Simulation summary

At the rVV10 level, C2H12F6N6Ti in C2/m, monoclinic (+1.2% biaxial strain in the (001) plane) (remark: doubtful) shows a hole mass (harmonic mean over directions) of 2.278 m_e. At the PBEsol level, LaNi2Ge2 in I4/mmm, tetragonal shows a density of states within about 0.4 eV of the Fermi level of 0.839 states/eV per atom. At the HSE06 level, Ti3Pd2PtGe2Si in Amm2, orthorhombic shows a density of states within about 0.2 eV of the Fermi level of 0.271 states/eV per atom. At the HISS level, Ti4ZnSiC2 in P-6m2, hexagonal shows a density of states within about 0.2 eV of the Fermi level of 0.299 states/eV per atom. At the PBEsol+D3(BJ) level, C4H20B4Cl2N2O6 in P-1, triclinic (+2.4% uniaxial strain along [010], other dimensions held) shows a computed band gap of 3.8 eV. According to LDA, MnAgTl2Te4 in I-42m, tetragonal has a magnetic moment of 0.5 μB/atom. At the PBEsol level, stannite Cu2ZnSiTe4 in I-42m, tetragonal (+3% biaxial strain in the (110) plane) shows a volume of 27 Å³/atom. At the PBEsol+DMFT level, Co2Pd5Ni5 in C2/m, monoclinic shows a largest lasting moment of a d shell in the paramagnet of 1.725 μB and a largest instantaneous moment of a d shell of 1.930 μB. At the PBEsol+SOC level, MnCo in Pm-3m, cubic (+4.5% uniaxial strain along [001], other dimensions held) shows a density of states within about 0.2 eV of the Fermi level of 0.924 states/eV per atom, a largest spin moment on one atom of 2.812 μB and a largest orbital moment on one atom, in size of 0.041 μB. At the HSE06 level, ZnAu2Ga in P63/mmc, hexagonal (at 10 GPa) shows a density of states within about 0.2 eV of the Fermi level of 0.153 states/eV per atom. According to rVV10, C6H8N2O2Se in P21/c (remark: without LO-TO splitting) has a highest zone-center phonon of 3510 cm-1. At the r2SCAN level, Fe3CoSi4 in R3, rhombohedral (+1.2% biaxial strain in the (0001) plane) shows a magnetic moment of 0.4 μB/atom. According to r2SCAN, HgVC4N4S4 in I-4, tetragonal has a magnetic moment of 0.1 μB/atom. According to MEAM (force field), Mn4Ni5 in I4/mmm, tetragonal (remark: not the ground state) has a lowest optical phonon at the zone centre (negative if imaginary) of 149.9 cm⁻¹. At the HSE06 level, InGa4P2As3 in Imm2, orthorhombic (-1.5% biaxial strain in the (001) plane) shows a volume of 22 Å³/atom. At the r2SCAN level, Sr2Mg2ZnHg3Si4 in Cm, monoclinic shows an elastic Debye temperature of 231.9 K. According to PBEsol, Cr2FePtNi2 in P4mm, tetragonal has a density of states within about 0.2 eV of the Fermi level of 1.103 states/eV per atom, a spin polarisation near the Fermi level of -5.28 % and a largest spin moment on one atom of 2.555 μB. According to HSE06, In3Al3As4P2 in Cm, monoclinic (at 1.5 GPa) has a computed band gap of 1.8 eV. At the r2SCAN level, La2YNi9 in R-3m shows a lattice constant a of 4.940 Å, a lattice constant c of 24.98 Å, a density of 8.442 g/cm³, a mean distance to the nearest neighbour of 2.546 Å, a shortest distance from Ni to its first shell of neighbours of 2.418 Å and a longest distance from Ni to its first shell of neighbours of 2.615 Å. At the OFR2 level, Ba2Au6Tl5In in Pm (remark: doubtful: it includes the strain energy of another functional's geometry) shows a formation energy of -0.4 eV/atom. At the r2SCAN level, La4AgS7 in C2/m, monoclinic (+2.4% biaxial strain in the (010) plane) shows an energy relative to the unstrained cell of 8.143 meV/atom and a mean in-plane stress, positive in tension of 2.125 GPa. According to LDA, a freestanding sheet of PtO2 has an ionization potential of 7.1 eV. According to PET-OMat-S (machine-learned potential), VMo5 in Cmmm, orthorhombic has a shear modulus (Hill average) of 102.8 GPa, a Young's modulus (Hill average) of 270.0 GPa, a Poisson's ratio (Hill average) of 0.313, a longitudinal speed of sound in a polycrystal of 6.287 km/s, a transverse speed of sound in a polycrystal of 3.280 km/s and an elastic Debye temperature of 439.5 K. According to optB88-vdW, BiAs5Se6Te3 in P3m1, trigonal has a hole mass (harmonic mean over directions) of 0.386 m_e.